Calculated properties

At the rev-vdW-DF2 level, the band of the Hf-Cl stretch of Cl bonded to Hf (mixed with the motion of the slab's own bonds; 3 modes per cell) at the reacting site after the step Al-O-H* + HfCl4 → Al-O-HfCl3* + HCl (earlier: AlMe3 monomer binds at O-H and loses Me as CH4, then H2O replaces the grafted group's Me with OH, releasing CH4 (twice)) on Q³ α-cristobalite SiO2(101) surface (4.9 SiOH nm⁻²) (simulation cell of 1.6 nm²) (remark: the product may have lower forms) shows a d_avg of the bonds involved in the stretching mode of 2.350 Å.